DFT results

Q: What does hybrid DFT (HSE06) give for Ti3Co2Al3 [P-62m]?
A: The ΔHf is -0.38 eV/atom.

Q: What does DFT (PBEsol) give for NiSe₄Y₅ [I4/m]?
A: The ΔHf is -1.56 eV/atom.

Q: What does DFT (r2SCAN) give for F₄O₂TeTl₂ [I4/m]?
A: The ΔHf is -1.76 eV/atom.

Task: estimate the MACE-MPA-0 (machine-learned potential) result for Cr₆N [P-31m].
Answer: ΔHf 0.04 eV/atom

Task: estimate the rev-vdW-DF2 result for CrI₆Mn₂ [C2/m].
Answer: ΔHf -0.61 eV/atom

Q: What does WC give for Ag₃Bi₂Cu₂Ni [R3m] (remark: doubtful: it includes the strain energy of another functional's geometry)?
A: The ΔHf is 0.20 eV/atom.

Q: What does DFT (LDA) give for Ag₇Sn [Fmmm]?
A: The ΔHf is -0.01 eV/atom.

Task: estimate the DFT (PBEsol) result for CdLi₂O₄Pb [P2/m] (remark: doubtful: it relaxed to a cell whose proportions differ from the given one's by over 8%).
Answer: ΔHf -1.38 eV/atom

Task: estimate the DFT (r2SCAN) result for HfZn3AlGa2 [P1].
Answer: ΔHf -0.18 eV/atom

Q: What does PET-OMat-S (machine-learned potential) give for IrAg2Cu2Al5 [Cm]?
A: The ΔHf is -0.27 eV/atom.

Task: estimate the MACE-MPA-0 (machine-learned potential) result for AgNiRh₃ [Cm].
Answer: ΔHf 0.17 eV/atom

Q: What does DFT (PBEsol) give for HgPb₂S₂Te [Cm]?
A: The ΔHf is -0.30 eV/atom.

Task: estimate the PET-OMAD-S (machine-learned potential) result for Ge₃Ta₂Zr₂ [C2/m].
Answer: ΔHf -0.46 eV/atom

Q: What does SevenNet-0 (machine-learned potential) give for Ge₃PbSiSn [Cm] (Cm site ordering, fraction of unlike pairs = 57%)?
A: The ΔHf is 0.15 eV/atom.

Task: estimate the DFT (PBEsol) result for Al₄Bi₃In₃P₄ [R3m].
Answer: ΔHf -0.12 eV/atom

Q: What does DFT (r2SCAN) give for YPt2P2 [P4/nmm]?
A: The ΔHf is -1.02 eV/atom.